Simulation summary

formula	space group	functional	ΔE_coh (AFQMC − DFT) [eV atom⁻¹]
LiSi2N3	Cmc2_1, orthorhombic	AFQMC on cohesion (against r2SCAN)	0.08
CuPt-ordered GaAlAs2	R3m	AFQMC on cohesion (against r2SCAN+rVV10)	-0.10
potassium lithium zinc sulfide (KLiZnS2)	I-4m2, tetragonal	AFQMC on cohesion (against r2SCAN)	0.03
LiBC	P63/mmc	AFQMC on cohesion (against r2SCAN)	-0.09